{"compound": "ordered Sc2Cd0.5Zn0.5O4", "space_group": "No. 216", "system": "H_i×, periodic cell with 28 atoms", "method": "r2SCAN", "displacement d_max of the most displaced host atom [angstrom]": 0.927}
{"compound": "Sc2Cu2In", "space_group": "No. 127", "method": "HISS", "N(E) within ~0.2 eV of EF [states/eV per atom]": 0.577}
{"compound": "PdPt2F9", "space_group": "No. 150", "method": "vdW-DF-cx", "remark": "doubtful: it relaxed to a cell whose proportions differ from the given one's by over 8%", "formation energy per atom [eV per atom]": -1.24}
{"compound": "MoCoPt14", "space_group": "No. 123", "system": "V_Pt× (site 4 of 5), periodic cell with 32 atoms", "method": "r2SCAN", "average outward displacement of the defect's nearest neighbors [angstrom]": -0.075, "displacement d_max of the most displaced host atom [angstrom]": 0.089}
{"compound": "Co5Pt6Cu", "space_group": "No. 65", "system": "(010)-oriented surface, 17.1-Å-thick slab", "method": "PBEsol", "surface energy [J m-2]": 2.62}
{"compound": "TiCu2", "space_group": "No. 191", "system": "(10-10)-oriented surface, 3.6-Å-thick slab", "method": "mTASK", "vacuum work function [eV]": 4.43}
{"compound": "ordered Mg0.5Cd0.5Te0.5S0.5", "space_group": "No. 8", "method": "MACE-MPA-0+D3(BJ) (machine-learned potential)", "atomic volume [Å3/atom]": 28.7}
{"compound": "Sr2IrGa2", "space_group": "No. 12", "system": "(010)-oriented surface, 8.7-Å-thick slab", "method": "PET-OMat-S (machine-learned potential)", "surface energy [J m-2]": 0.65}
{"compound": "Sr5N2Se2", "space_group": "No. 12", "method": "r2SCAN", "atomic volume [Å3/atom]": 26.5}
{"compound": "ordered Nb3Se0.25S0.75", "space_group": "No. 202", "method": "r2SCAN", "ρ [g cm⁻³]": 8.182, "average nearest-neighbor distance ⟨dNN⟩ [angstrom]": 2.609, "lattice parameter a [angstrom]": 10.15, "mean bond length at the S site for 12-fold coordination [angstrom]": 2.833, "mean bond length at the Se site for 12-fold coordination [angstrom]": 2.856}
{"compound": "TiAu2", "space_group": "No. 139", "system": "Fe_Au, substituted fraction x = 1/18", "method": "PBEsol", "N(E) within ~0.4 eV of EF [states/eV per atom]": 0.541, "total magnetic moment per cell [μ_B]": 0.000, "max. atomic spin moment ms [μ_B]": 0.000}
{"compound": "Rb6In5GeAs6", "space_group": "No. 1", "system": "pair in the far arrangement", "method": "SCAN+rVV10", "remark": "doubtful: it includes the strain energy of another functional's geometry", "pair interaction energy E_int (negative values indicate attraction) [eV]": 0.011}
{"compound": "Rb2NbCl6", "space_group": "No. 225", "system": "(111)-oriented surface, 23.0-Å-thick slab", "method": "r²SCAN+SOC", "vacuum work function [eV]": 3.96}
{"compound": "Ti2Pt3Cu3", "space_group": "No. 155", "method": "r²SCAN+rVV10", "remark": "doubtful: it includes the strain energy of another functional's geometry", "formation energy per atom [eV per atom]": -0.59}
{"compound": "LaAuInGa2", "space_group": "Imm2", "system": "(100) surface, 6.5 Å film", "method": "PBEsol", "N(E) within ~0.2 eV of EF [states/eV per atom]": 0.626}
{"compound": "Li3SmBi2", "space_group": "No. 164", "method": "HISS", "N(E) within ~0.2 eV of EF [states/eV per atom]": 0.629, "spin polarisation near the Fermi level [%]": 97.87, "max. atomic spin moment ms [μ_B]": 5.149}
{"compound": "LaIr2SnSb", "space_group": "P4/nmm", "method": "PBEsol", "remark": "without LO-TO splitting", "ω_max(Γ) [1/cm]": 239}
{"compound": "Zr3GaO", "space_group": "Cmcm", "method": "PBEsol", "lowest zone-center optical phonon frequency (negative if imaginary) [1/cm]": 111.6}
{"compound": "RaGa2Br6", "space_group": "No. 146", "method": "rVV10", "calculated direct band gap [eV]": 2.699}
{"compound": "orthorhombic CsPbBr3", "method": "PBEsol", "me* [m₀]": 0.65}
{"compound": "Sc6As2PSb2Bi", "space_group": "C2/m", "method": "HSE06", "remark": "doubtful: it includes the strain energy of another functional's geometry", "formation energy per atom [eV per atom]": -1.31}
{"compound": "ordered In0.5Al0.5S", "space_group": "No. 140", "system": "V_S×, 32-atom host supercell, chemical potentials taken from the elemental phases", "method": "LDA", "remark": "doubtful: it includes the strain energy of another functional's geometry", "formation energy [eV]": 3.58}
{"compound": "TiMn2Pt", "space_group": "No. 123", "system": "V_Pt×, periodic cell with 32 atoms", "method": "PBEsol+DMFT", "maximum PM-phase persistent d-shell moment [μ_B]": 3.143, "highest instantaneous on-site magnetic moment of the d electrons [μ_B]": 3.403}
{"compound": "HfZr2TiS8", "space_group": "Pm", "system": "sheet, 2 layers", "method": "HSE06+D3", "calculated direct band gap [eV]": 1.526}